At the rev-vdW-DF2 level, the CH3NH/W(110) adsorption system (remark: this method missed its lab check) shows an energy of formation from CH4(g), NH3(g) and H2(g) of -0.46 eV.
According to r²SCAN-D4//ωB97X-D3(BJ), the gas-phase ion-pair formation e⁻ + HfCp(OMe)2 → HfCp(OMe)⁺ + OCH3⁻ + e⁻ (remark: not checked against measurements) has a minimum energy thermochemically required for the reaction at 0 K of 9.42 eV.
According to r²SCAN+rVV10, polar orthorhombic (Pca21) Hf0.5Zr0.5O2 with uncompensated vacancies on 1.56% of the O sites ((111) film at 0% biaxial strain, one quasi-random Hf16Zr16O63 cell) has a mean Born dynamical charge of Hf of 5.29 e, a mean Born dynamical charge of Zr of 5.21 e and a mean Born dynamical charge of O of -2.67 e.
According to DFT-PBEsol, rutile TiO2 codoped with 1 Al_Ti and 1 Ta_Ti per 8 f.u. ((101) film with in-plane lattice fixed to SnO2, most favorable arrangement found, P1 symmetry, in the ideal rutile frame, one domain, fixed-cell response at 0 K) (remark: the same calculation in r2SCAN+rVV10 missed its lab check; for one orientation of the dopants; the cell is polar, so this may be a frozen ferroelectric's response; undoped rutile TiO2 comes out much too soft) has an out-of-plane dielectric constant between fields of ±1 MV/cm of 96.1, an induced out-of-plane polarisation at a field of 1 MV/cm, in the stiffer sense of 6.84 μC/cm2 and an out-of-plane energy storage density at 1 MV/cm (stiffer polarity) of 3.34 J/cm³.
According to r²SCAN+rVV10//rev-vdW-DF2, SiBr2Cl adsorbed on Si-terminated ZrSi2(021) (axes c < a < b) (remark: the same calculation in rev-vdW-DF2 missed its lab check) has a formation energy referenced to gas-phase HCl, SiH4, HBr and H2 of -3.72 eV.
According to optB86b-vdW on r²SCAN geometries, a nickel atom occupying a nitrogen lattice site in TiN (Fm-3m) (remark: not checked against measurements) has an E_sol(Ni) vs. bulk Ni and N2 of 5.32 eV.
According to LAK on r²SCAN geometries, an O atom (bonded to 1 In, 1 Ga and 1 Zn; 3.51 Å from the defect) at interstitial H (charge +1; as a hydroxyl; nearest metals In at 2.6 Å, In at 2.7 Å, In at 2.8 Å, Ga at 2.8 Å and Zn at 2.9 Å) in InGaZnO4 (amorphous, quench rate = 270 K/ps) (remark: such values missed their lab check; a learned potential made the glass; includes a lasting rearrangement of the glass) has an electric quadrupole coupling constant C_Q of the O-17 nucleus of 4.25 MHz.
According to ωB97M-V/SMD//B3LYP-D4, the first transition state in the aqueous cleavage of the Si-Si bond of Si(GeH3)(SiH3)(OH)-SiH3 (a cluster model of SiGe) by HF2⁻ (3 further explicit waters, etchant at 1 mol/L, associative path; at this point: Si-F forms and 2 H transfers) has a Wiberg bond index (WBI) for the Si-Si bond to the departing group of 0.94, a q_IAO(central Si) of 0.69 e, an IAO charge on the leaving Si of 0.35 e and a Wiberg bond order of the Si–F bond being formed of 0.19.
At the RPBE level, a copper atom occupying a ruthenium lattice site in B2 AlRu (Pm-3m) (remark: not checked against measurements) shows a diagonal component of the isotropic elastic dipole tensor, P11 = P22 = P33 (positive for lattice expansion) of -0.4 eV.
According to DFT-r2SCAN, interstitially incorporated Al in amorphous GeO2 (q = +2, EF = Eg/2 above the VBM, average of the lowest-energy sites of all cells) (remark: not checked against measurements; a learned potential made the glass) has a dissolution energy relative to bulk Al of -2.80 eV and a solution energy with a gas-phase Al atom as reference of -6.39 eV.
At the r²SCAN on HSE06 geometries level, a silicon-site vacancy complexed with a fluorine atom occupying a carbon lattice site in 4H-SiC (4H polytype, charge -2, spin 1/2, on the hexagonal site of Si and the quasi-cubic site of C, about C1 symmetry, nucleus: F with 1 Si at 1.63 Å, part of the defect, 2.75 Å from the atom with the most spin) shows a spin density integrated over the atom's Voronoi cell of 0.012 electrons.
At the PBEsol + defect scattering theory level, Al on Ru's site in RuSi (Pm-3m) (remark: not checked against measurements) shows a specific residual resistivity (dilute limit) of 3.62 μΩ cm per at.%.
At the r²SCAN-D4//ωB97X-D3(BJ) level, the reaction GaCl2(OCH2CF3)(g) → GaCl2(g) + OCH2CF3(g) (remark: not checked against measurements) shows a bond dissociation energy (BDE) at 0 K of 3.57 eV.
At the BEEF-vdW on rescaled rev-vdW-DF2 geometries level, O in place of one Si atom 0.4 Å below the Sc-terminated ScSi(010) surface (axes c < a < b, O relaxes off the site) (remark: the same calculation in rev-vdW-DF2 missed its lab check on pure metals; metastable, as a structure with a displaced host atom lies lower) shows a substitution energy of O for Si (O referenced to gas-phase H2O minus H2, Si to solid Si) of -0.54 eV and an energy change on moving the impurity to this site from an equivalent site 5.4 Å below the surface of -0.70 eV.
According to r²SCAN+rVV10, the reaction Si-C + HF → Si-F + H-C of one molecule with one Si-C bond in a-SiC:H (42 at.% H, Si40C44H60) (lowest-lying among such bonds considered) (remark: this method missed its lab check on reaction energies; the glass is a bond-switching model) has a product-state energy with the free molecule plus empty glass as the zero of energy (negative = more stable) of -2.15 eV.
According to scalar-relativistic r²SCAN, an isolated pair of neutral B and C atoms (lowest electronic state found, positive if the C end is positive) has an electric dipole moment at an internuclear distance of 1.2 Å of -0.13 D.